Calculations on an As atom occupying a Zn lattice site in ZnInGaO4 (R3m, no. 160) (ordered cell, defect charge +3, defect density 1e20 cm⁻³, scattering by free carriers not included) with HSE06 (partly with r2SCAN force constants) + T-matrix and Boltzmann transport (remark: the same calculation in r2SCAN missed its lab check on dopants that give free carriers; the defect's scattering is probably a little low; the real, disordered material conducts heat much less well) yield a defect contribution to the mean phonon scattering rate at 0.5 THz of 0.16 ns⁻¹, a defect contribution to the mean phonon scattering rate at 1 THz of 3.0 ns⁻¹, a defect contribution to the mean phonon scattering rate at 1.5 THz of 25 ns⁻¹, a defect contribution to the mean phonon scattering rate at 2 THz of 120 ns⁻¹, a defect contribution to the mean phonon scattering rate at 3 THz of 89 ns⁻¹ and a defect contribution to the mean phonon scattering rate at 4 THz of 120 ns⁻¹.